First-principles data

[r2SCAN+U] strontium lanthanum manganese oxide Sr₃LaMn₂O₈ (space group Amm2) (remark: the magnetic order is undecided): maximum on-site magnetic moment = 3.09 μB, Js = 0.44 T, modulus of the electron spin polarization P(EF) = 100 %, energy by which FM order is favored over the best competing order = 1 meV per magnetic atom
[HSE06] manganese zinc arsenide Mn₂ZnAs₂ (space group P4̄m2): calculated bandgap = 0.37 eV
[r²SCAN] BaAu8As (space group Immm): ΔHf = -0.26 eV per atom
[r2SCAN+U] Mn₂OF₃ (space group Cmcm): ρ = 4.24 g/cm^3, energy above the convex hull of competing phases = 33 meV per atom
[r2SCAN with spin-orbit coupling] rubidium scandium hafnium oxide RbScHfO₄ (space group P2₁/m): r²SCAN spin-splitting energy ΔE at the VBM = 0.000 meV, Rashba spin-orbit coupling strength at the top of the valence band in r2SCAN = 0.00 eV Å, CB-edge spin splitting Δc from r2SCAN = 0.000 meV, αR (CBM, r2SCAN) = 0.00 eV Å, valley splitting at the valence band maximum (r2SCAN) = 0.000 meV
[r2SCAN+rVV10] barium rhodium oxide BaRh₃O₆ (space group Cmcm) (remark: the magnetic order is undecided): magnetization M = 0.00 μB/atom
[r2SCAN+U] MnFeOF₄ (space group C2/c): cell volume per atom = 11.7 Å3/atom
[r2SCAN+rVV10] cesium mercury bromide Cs₃HgBr₅ (space group Pnma): ΔHf = -1.57 eV per atom
[r2SCAN+rVV10] potassium nickel bromide K₂NiBr₆ (space group P6₃mc): ΔHf = -1.07 eV per atom
[r²SCAN] CuPdF6 (space group P-1): calculated smallest direct band-gap energy Eg,dir = 0.29 eV
[HSE06] Na2LiAl3P4 (space group P-4m2): ΔHf = -0.55 eV per atom
[r2SCANh] cesium lutetium oxide CsLu₃O₅ (space group C2/m): calculated smallest direct band-gap energy Eg,dir = 3.61 eV, ρ = 8.12 g/cm^3, energy above the convex hull of competing phases = 95 meV per atom
[G0W0 from r2SCAN] CdZnS2 (space group Pna21), start: r²SCAN: smallest direct energy gap from single-shot GW with r²SCAN orbitals and eigenvalues = 2.99 eV, offset of the smallest direct gap above the band gap in G0W0 starting from r2SCAN = 0.00 eV
[GGA-PBE] mercury gold iodide Hg₂Au₇I₁₁ (space group C2): ρ = 2.40 g/cm^3, energy above the convex hull of competing phases = 17 meV per atom, cohesive energy per atom = 1.93 eV per atom
[HSE06] CaPbO₃ (calcium metaplumbate) (space group Pnma): calculated smallest direct band-gap energy Eg,dir = 1.71 eV
[r²SCAN] titanium molybdenum carbide TiMo₂C₃ (space group P3̄m1): shear elastic modulus = 169.8 GPa, E = 433 GPa
[GW (G0W0 from HSE06)] ordered PdSe₁.₅S₀.₅ (space group P2₁), start: HSE06: calculated bandgap = 0.84 eV
[r²SCAN] U₅CAs₂S₂ (space group C2/m): maximum on-site magnetic moment = 2.28 μB, Js = 0.00 T, modulus of the electron spin polarization P(EF) = 0.0 %, energy by which FM order is favored over the best competing order = -4 meV per magnetic atom
[r²SCAN] yttrium gallium silicide YGaSi (space group I4̄m2): shear elastic modulus = 59 GPa, E = 147 GPa
[GGA-PBE] VO₂ (vanadium(IV) oxide) (space group Pnma): maximum on-site magnetic moment = 0.77 μB, Js = 0.29 T, modulus of the electron spin polarization P(EF) = 100 %, energy by which FM order is favored over the best competing order = 0.0 meV per magnetic atom
[HSE06] Li5GeN3 (space group C2221): calculated bandgap = 4.08 eV
[r²SCAN] KTcO(PO₄) (space group Pna2₁) (remark: the magnetic order is undecided): magnetization M = 0.00 μB/atom
[GGA-PBE] La2Pd2Cd (space group P4/mbm): ρ = 7.97 g/cm^3, energy above the convex hull of competing phases = -23 meV per atom, cohesive energy per atom = 4.09 eV per atom, N(EF) = 0.68 per eV per atom
[r²SCAN] HgI₂ (mercury diiodide) (space group I4̄3m): ρ = 4.45 g/cm^3, cohesive energy per atom = 1.34 eV per atom [lab value: HgI2 (P42/nmc): cohesive energy 1.31 eV per atom (heats of formation); HgI2 (α (red, tetragonal), P42/nmc): density 6.3 g/cm³]
[GGA-PBE] Mg2BeF6 (space group P21): ρ = 2.83 g/cm^3, energy above the convex hull of competing phases = 49 meV per atom, cohesive energy per atom = 4.90 eV per atom
[r2SCAN+U] niobium vanadium chloride NbVCl₆ (space group R3̄): cell volume per atom = 23.1 Å3/atom
[r²SCAN] sodium iridium oxide Na₂IrO₄ (space group C2/c): ρ = 5.64 g/cm^3, energy above the convex hull of competing phases = -11 meV per atom, cohesive energy per atom = 4.23 eV per atom
[r²SCAN] LiCo2O4 (space group P2/m): ρ = 4.90 g/cm^3, energy above the convex hull of competing phases = 45 meV per atom, cohesive energy per atom = 4.67 eV per atom
[r2SCAN+rVV10] CsSiIO₆ (space group P312): cell volume per atom = 15.6 Å3/atom
[r2SCAN+U] cesium magnesium nickel oxide Cs₂MgNiO₄ (space group I4̄): magnetization M = 0.50 μB/atom
[HSE06] actinium iron oxide AcFeO₃ (space group Imma): maximum on-site magnetic moment = 3.97 μB, Js = 0.00 T, energy by which FM order is favored over the best competing order = -245 meV per magnetic atom
[a learned potential] KAlH₄ (potassium tetrahydroaluminate) (space group I4₁/a): energy above this crystal of the lowest-lying other polymorph found in a search (ML potential only, both structures optimized) = -3 meV per atom